DFT results

Crystal & Symmetry & System & Method & Remark & Result \\
\hline
hafnium trisulphide (HfS₃) & P2₁/m, monoclinic & Au_S (site 1 of 3), 1-in-24 replacement & rVV10 & - & substitutional energy 1.32 eV \\
In₂BiSbTe₆ & Pm, monoclinic & 2D form, thickness 1 layer & rVV10 & - & calculated smallest direct gap 0.607 eV \\
HNiOCl(010) slab & R3m, rhombohedral & 6.5 Å thick film & HISS & doubtful: it includes the strain energy of another functional's geometry & surface energy 0.39 J/m2 \\
KO3Br & R3m & (11-20) surface, 5.9 Å film & DFT (LDA) & - & conduction band minimum below the vacuum level 2.92 eV \\